Calculations on a Li dopant on a Hf site in monoclinic HfO₂ in P2₁/c (in the q = -3 charge state) with HSE06 (partly with r2SCAN force constants) + T-matrix (remark: not checked against measurements; the defect's scattering is probably a little low; a charged defect's resonance can depend on the cell's size; the host's anharmonic force constants fit less well than usual; rough, as an atom is too loosely held to be harmonic) yield a minimum resonant phonon-scattering frequency, sharp or broad, from the phase shifts δ(ω) of 2.9 THz.

With DD-r2SCAN, we obtain for Tc on Si's site in alpha-quartz SiO2 in P3221 (net spin 1 μB at charge +2 and 2 μB at charge +1) (remark: such values missed their lab check) a reorganisation energy λ for q = +2, starting at the q = +1 equilibrium geometry of 1.24 eV, a Huang–Rhys S of the final charge state +2 after a vertical transition at the geometry of charge state +1 of 26, an effective phonon energy at charge +2, +2/+1 configuration coordinate of 38 meV, a reorganisation energy λ for q = +1, starting at the q = +2 equilibrium geometry of 1.34 eV, a Huang–Rhys S of the final charge state +1 after a vertical transition at the geometry of charge state +2 of 26 and an effective phonon energy at charge +1, +2/+1 configuration coordinate of 42 meV.

Calculations on BP (space group F-43m) doped with Sn to 2.7×10²¹ cm⁻³ (6.25% substitution of B) (neutral dopants arranged periodically, cell fixed to the undoped r2SCAN cell) with r²SCAN (remark: not checked against measurements) yield a SOC correction to EF − EC in a rigid-band model of the pristine host at equal electron density of 0.000 eV.

With optB86b-vdW on r2SCAN geometries, we obtain for Cr migration by the interstitial mechanism in Ti2AlN in P63/mmc a local magnetic moment on Cr in the most stable configuration of 1.45 μ_B.

Calculations on one HF molecule on free-standing pristine monolayer InSe (at the transition state for passing through) with r2SCAN+rVV10 (remark: bonds of the sheet break open; the molecule splits and forms again on the way) yield an out-of-plane distance of the mass center from the middle plane of the sheet of 2.76 angstrom, an angle between the line from the molecule's F to its H and the normal that points away from the sheet of 71 degrees, a net molecular charge (Bader) of -0.30 e, a shortest H(molecule)–Se(sheet) distance of 1.66 angstrom, a shortest F(molecule)–In(sheet) distance of 2.16 angstrom and an intramolecular F-H bond length of 1.142 angstrom.

Calculations on the gas-phase dissociative electron attachment e⁻ + PdCl2(tmeda) → PdCl(tmeda)⁻ (rearranged) + Cl (tmeda: tetramethylethylenediamine) with B2GP-PLYP-D3(BJ)//ωB97X-D3(BJ) (remark: not checked against measurements) yield a thermodynamic energy threshold E_thr at 0 K of 2.29 eV.

Calculations on Tc on Ge's site in rutile GeO2 in P42/mnm (charge 0, spin 3/2, about D2h symmetry) with HSE yield an integrated spin density summed over all Ge sites of 0.05 electrons, an integrated spin density summed over all O sites of 0.57 electrons and an integrated spin density summed over all Tc sites of 2.38 electrons.

Calculations on Ru on Cd's site in zinc-blende CdTe in F-43m with r2SCAN+rVV10 (remark: the spin is unsure) yield a no. of unpaired electrons for defect charge +2 of 0.0, a no. of unpaired electrons for defect charge +1 of 1, a no. of unpaired electrons for defect charge 0 of 2, a no. of unpaired electrons for defect charge -1 of 3, an on-site magnetic moment of Ru in the +1 charge state, integrated over the PAW sphere of 0.71 μ_B and an on-site magnetic moment of Ru in the 0 charge state, integrated over the PAW sphere of 1.48 μ_B.

Calculations on a lone Co ad-atom on Pt(100) with RPBE (remark: the same calculation in r2SCAN+rVV10 missed its lab check on barriers) yield a lowest hopping diffusion barrier of 0.983 eV and an exchange diffusion barrier with a surface atom of 0.501 eV.

With r²SCAN, we obtain for a Ga atom (neighbours O at 1.80, 1.86, 1.86 and 1.87 Å; nearest metal Ga at 3.11 Å; 2.56 Å from the defect) at an O vacancy (charge +2; the missing O was bonded to 1 In and 2 Ga; nearest metals Ga at 2.6 Å, In at 2.6 Å, Ga at 2.8 Å, Ga at 3.0 Å and Ga at 3.2 Å) in amorphous mixed oxide of indium, gallium and zinc in the atomic proportions 1:4:1 (remark: such values missed their lab check; a learned potential made the glass) a ⁷¹Ga quadrupolar coupling constant C_Q of -12.2 MHz and an EFG asymmetry parameter η of 0.28.

Calculations on the cleavage of the In–N bond by HF in water for the In(OH)₂(H₂O)-NHIn(OH)₂(H₂O) cluster model of InN (3 additional explicit water molecules, 1 M etchant, pathway in which the metal first binds the incoming group) with r2SCAN-D4/SMD//B3LYP-D4 (remark: this method missed its lab check; the metal has fewer neighbors than in many solids, so may react far more easily than its film; the metal may hold too few waters; ωB97M-V's barriers on metals are below measured ones; forms with a further bridge, which can be much lower, were left out) yield an effective activation Gibbs energy at 25 °C (maximum rise above the lowest preceding minimum, reactants included) of 53.4 kJ mol⁻¹ and a decadic logarithm of the Eyring–Polanyi rate per bond in s⁻¹ at 25 °C with etchant at 1 mol dm⁻³ of 3.4.

With HSE06 on r2SCAN geometries, we obtain for an O atom (bonded to 4 In at 2.20 to 2.33 Å) in indium zinc oxide (amorphous, 2 In per 1 Zn) (no defects, quench #6) (remark: such values missed their lab check; a learned potential made the glass) a ¹⁷O NMR quadrupolar coupling parameter C_Q of 1.82 MHz.

Calculations on the band of the Si-H stretch of SiH bonded to three Si (the lower in wavenumber of 2 such; one mode per cell) at the reacting site after the step GaCl3(g) → GaCl2* + Cl* (at two bonded surface atoms (bare Si and bare Si)) on otherwise H-terminated Si(110) (1.3 nm² per periodic cell) with GGA-PBEsol (remark: the product may have lower forms) yield an avg. bond length (stretching bonds) of 1.513 angstrom.

Calculations on a Zn atom (bonded to 4 O at 1.90 to 2.12 Å) in amorphous mixed oxide of indium, gallium and zinc in the atomic proportions 5:1:6 (no defects, quench #6) with HSE06 on r2SCAN geometries (remark: such values missed their lab check; a learned potential made the glass) yield a ⁶⁷Zn quadrupolar coupling constant C_Q of 29.0 MHz.

With GGA-PBEsol, we obtain for Zn_Ni at the Σ3 (111)[11̄0] STGB in CsCl-type NiAl (one impurity atom per 0.57 nm²) (remark: not checked against measurements; the fracture surfaces are metastable) a change in ideal work of separation per segregant atom, Rice-Wang thermodynamic model, segregant at its most favourable site on either fracture surface (negative if embrittling) of -0.86 eV.

With DD-PBE0 on HSE06 geometries, we obtain for the complex formed by an O dopant on a C site and a Ti dopant on a Si site in 4H-SiC in P6₃mc (4H polytype, charge +1, spin 1/2, on the hexagonal site of C and the quasi-cubic site of Si, about Cs symmetry, nucleus: Ti with 3 C at 2.00 to 2.14 Å and 1 O at 2.13 Å, part of the defect and with the most spin) a spin density integrated over the atom's Voronoi cell of 0.820 electrons.

With HSE06 ΔSCF on r2SCAN+rVV10 geometries, we obtain for an F atom (bonded to C, and to Al of the surface) of intact adsorbed CH2F2 on clean α-Al₂O₃(0001) surface (surface coverage 0.73 nm⁻²) (remark: its lab check passed, but had no case like this) a F 1s binding energy (referenced to the vacuum level of the adsorbate-free surface, calibrated to one measured line) of 693.88 eV.

Calculations on the reaction Ni(dmap)2(g) + 5 AlH3(N(CH3)3)(g) → NiAl3(s) + 2 AlH2(dmap)(g) + 5 N(CH3)3(g) + 11/2 H2(g) (dmap: 1-dimethylamino-2-propoxide) with CCSD(T) with measured sublimation enthalpies and rev-vdW-DF2's formation energy of the solid yield a ΔH(298 K) of reaction of -3.18 eV.

Calculations on a random distribution of Zn on the Si sublattice of TiSi₂ in Fddd (defect-to-lattice-site ratio 11.9:100, corresponding to 18% of the silicon positions) with GGA-PBEsol yield an RMS atomic displacement from lattice sites of 0.08 angstrom and a maximum principal strain of any cell against the equal-volume ideal crystal, uncertainty up to 2 percentage points of 0.6 %.

With r2SCAN+rVV10, we obtain for a threefold-coordinated Si atom with one dangling bond and three Si neighbours, near the interface between HfO₂ and Si(001) (0.7 Å into the Si from interface 2, the lower (001) face of Si against HfO2, total charge 0, reaction: Si• + HCl → Si-Cl + H) (remark: one path at one site in one model; not checked against measurements) a reaction energy for infinitely separated reactants and products of 0.12 eV.

Calculations on Mo_Ge-doped rutile-type GeO₂ (P42/mnm) at 4.17% Ge-site occupancy (1.5×10^21 cm^-3) (periodically repeated neutral dopants, lattice constants fixed at the undoped r2SCAN values, no SOC) with TASK on r2SCAN geometries (remark: not checked against measurements) yield a theoretical mean E − E_VBM of the second-lowest majority-spin Mo d level in the gap of 2.26 eV, a theoretical bottom of the second-lowest majority-spin Mo d level in the gap (above the valence band edge) of 2.24 eV, a theoretical top of the second-lowest majority-spin Mo d level in the gap (above the valence band edge) of 2.29 eV, an occupation of the second-lowest Mo d gap level in the majority-spin channel of 100 % and a share on Mo of the second-lowest majority-spin Mo d level in the gap of 70 %.

Calculations on the gas-phase abstraction Rh(EtCp)(cod) + OH → Rh(cyclo[C(CH2CH2)CHCHCHCH])(cod) + H2O (cod: 1,5-cyclooctadiene) with transition-state theory with Eckart tunneling on PBE0-D3(BJ)//ωB97X-D3(BJ) (remark: not checked against measurements) yield a base-10 logarithm of the limiting high-pressure rate constant k∞ in cm³ molecule⁻¹ s⁻¹ at 100 °C of -11.0, a base-10 logarithm of the limiting high-pressure rate constant k∞ in cm³ molecule⁻¹ s⁻¹ at 200 °C of -11.3, a base-10 logarithm of the limiting high-pressure rate constant k∞ in cm³ molecule⁻¹ s⁻¹ at 300 °C of -11.4 and a base-10 logarithm of the limiting high-pressure rate constant k∞ in cm³ molecule⁻¹ s⁻¹ at 400 °C of -11.5.

With BEEF-vdW on rev-vdW-DF2 geometries, we obtain for an ordered monolayer of the phosphonic acid C12H24F3O3P (R-PO(OH)2 → RPO3H* + H*, R = 12,12,12-trifluorododecyl, H* on a surface anion) on adsorbate-free anatase TiO₂(101) (1-molecule cell, 2.58 molecules/nm²) (remark: this kind of calculation missed its lab check; such changes were mostly too negative) a ΔWF upon coating (vacuum-level offset, band bending not included) of -1.07 eV.

With harmonic transition-state theory on r2SCAN+rVV10//rev-vdW-DF2, we obtain for the reaction SiH3* → SiH2* + H* on Ru/Si-terminated CsCl-type RuSi(110) precovered with 14.4 Si per nm² (0.97 nm² cell) (remark: the same calculation in rev-vdW-DF2 missed its lab check on clean surfaces' barriers; the surface itself rearranges; the barrier may be too high, as the path starts above the reactants' lowest state) a log10 of the forward rate constant in s⁻¹ at 200 °C of 3.5, a log10 of the forward rate constant in s⁻¹ at 300 °C of 4.9, a log10 of the forward rate constant in s⁻¹ at 400 °C of 5.9 and a 300 °C reverse rate constant per site at unit coverages, log10(k/s⁻¹) of 4.8.

Calculations on a Ga atom (bonded to 5 O at 1.88 to 2.03 Å) in gallium zinc oxide (amorphous, 5 Ga per 1 Zn) (no defects, quench #8) with r²SCAN (remark: such values missed their lab check; a learned potential made the glass) yield a ⁷¹Ga quadrupolar coupling constant C_Q of 7.5 MHz and an EFG asymmetry parameter η of 0.41.

Calculations on the reaction Zr* + 4 F* + 2 SiCl4(g) → Zr vacancy + ZrF2Cl2(g) + 2 SiFCl3(g) at a top Zr atom (originally bonded to 6 F; already out on the surface, 6.4 Å from its lattice site) on F-covered monoclinic ZrO₂(1̄11), 18.0 F atoms/nm² (reconstructed surface, 1.33 nm² cell) with HSE06-D3(BJ)//r2SCAN+rVV10 (remark: r2SCAN+rVV10 missed its lab check on which materials etch; the surface has many rebuilt forms, and lower ones may exist; the surface is metastable, as it has a lower form) yield an overall reaction energy, normalized per atom removed of 1.88 eV.

With r²SCAN, we obtain for InP (F-43m) with F on 3.12% of the P sites (6.1×10²⁰ cm⁻³) (periodic array of neutral dopants, at the undoped r2SCAN+rVV10 lattice, lowest competing form, site symmetry m) (remark: not checked against measurements) an energy relative to the lowest-energy form with site symmetry mm2 of 0.00 eV, an avg. NN bond length at the F atom of 2.646 angstrom, a shortest F nearest-neighbor distance of 2.202 angstrom, a maximum nearest-neighbour distance of F of 3.126 angstrom and an off-site displacement of the fluorine atom of 1.20 angstrom.

With r2SCAN+rVV10, we obtain for single Nb atom on freestanding monolayer 1H-MoSe₂ with one Mo and its six coordinating Se atoms removed (transition-state structure for through-plane migration across the sheet) a sheet deformation energy of 1.24 eV.

Calculations on the cleavage of the Si–O bond by HF in water for the Si(OH)₂F-OSiH₃ cluster model of SiO₂ (1 extra explicit H2O, 1 M etchant, associative mechanism) with r2SCAN-D4/SMD//B3LYP-D4 (remark: this method missed its lab check) yield an effective activation Gibbs energy at 25 °C (maximum rise above the lowest preceding minimum, reactants included) of 47.6 kJ mol⁻¹ and a decadic logarithm of the Eyring–Polanyi rate per bond in s⁻¹ at 25 °C with etchant at 1 mol dm⁻³ of 4.5.

Calculations on the etch step *La + *OH + HCl(g) → *La-Cl + H2O(g) (HCl turning OH into H2O) on hydroxylated hexagonal La2O3(0001), with 10.0 OH per nm² (A_cell = 1.20 nm²) with r2SCAN+rVV10 (remark: not checked against measurements; includes a rearrangement after desorption; the surface has many forms, and lower ones may exist; the surface is metastable, as it has a lower form) yield an E_des of the gaseous product of 0.38 eV.

With HSE06 + one-dimensional multiphonon theory, we obtain for Ge on Ga's site next to a vacancy of N in wurtzite GaN in P63mc (net spin 0 μB at charge +2 and 1 μB at charge +1, in a metastable form at charge +1) (remark: the pair isn't bound at some charges; such values missed their lab check badly, and real capture can be far faster) a direct multiphonon hole capture cross-section at room temperature, charge state +1 of 1.2e-24 cm², a direct multiphonon hole capture cross-section at 450 K, charge state +1 of 3.6e-23 cm² and a direct multiphonon hole capture coefficient at room temperature for the defect in charge state +1 of 1.2e-17 cm³/s.

Calculations on silicon native-oxide cluster Si(OSiH₃)₂(SiH₃)-H: hydrolytic Si-H cleavage by water assisted by H₃PO₄ in aqueous solution (3 added explicit waters, c(etchant) = 1 mol/L, associative path instead of the lowest path located) with ωB97M-V/SMD//B3LYP-D4 (remark: this method missed its lab check) yield an effective activation Gibbs energy at 25 °C (maximum rise above the lowest preceding minimum, reactants included) of 106.2 kJ mol⁻¹.